With HSE06 with spin-orbit coupling where it matters, at 300 K, we obtain for BaCdAsF in #129 a m*$_{DOS}$,h (HSE06) of 1.04 m_0. With HSE06 with spin-orbit coupling where it matters, at 300 K, we obtain for BaCdPF in #129 a m*$_{DOS}$,h (HSE06) of 1.61 m_0. Calculations on CdGaON in #29 with HSE06 with spin-orbit coupling where it matters, at 300 K yield a m*$_{DOS}$,h (HSE06) of 1.89 m_0. Calculations on Sr$_{4}$Bi$_{2}$O in #107 with HSE06 with spin-orbit coupling where it matters, at 300 K yield a m*$_{DOS}$,h (HSE06) of 0.32 m_0. With HSE06 with spin-orbit coupling where it matters, at 300 K, we obtain for sphalerite-type cadmium selenide a m*$_{DOS}$,h (HSE06) of 1.06 m_0.